Computed values

compound & symmetry & system & functional & remark & result \\
\hline
HfZrO4 & P-1 & Re on Zr's site, an ordered alloy & DD-RSH-CAM & spin-orbit coupling matters here, and is left out; less sure for a partly filled d or f shell & ε(2-/4-) − E_v 5.75 eV; E_c − ε(2-/4-) 0.77 eV \\
m-hafnium oxide & - & defect pair of an yttrium atom occupying a hafnium lattice site and a hydrogen interstitial defect, spin state with total moment 1 μB for defect charge -1 and 0 μB for defect charge -2, metastable form of the defect at charge -1 & HISS & one charge is never the lowest (negative U); the pair isn't bound at some charges; this method missed its lab check & ε(1-/2-) − E_v 3.42 eV; E_c − ε(1-/2-) 3.15 eV \\
aluminum nitride & - & defect pair of a lithium atom occupying an aluminum lattice site and a zinc atom occupying an aluminum lattice site, most stable configuration of each charge state & DFT (r2SCAN) & the spin is unsure; its two charges lie on unlike sites or axes; not checked against measurements & ε(0/1-) − E_v 0.54 eV; pressure coefficient of the energy separation from the VBM up to the (0/-1) level 0 meV/GPa; pressure coefficient of E_C − ε(0/-1) 42 meV/GPa \\
4H-silicon carbide & - & defect pair of a beryllium atom occupying a silicon lattice site and a beryllium atom occupying a silicon lattice site, most stable configuration of each charge state & HSEsol & the pair may not be bound; not checked against measurements & ε(1-/2-) − E_v 0.84 eV; pressure coefficient of the energy separation from the VBM up to the (-1/-2) level -2 meV/GPa; pressure coefficient of E_C − ε(-1/-2) 4 meV/GPa \\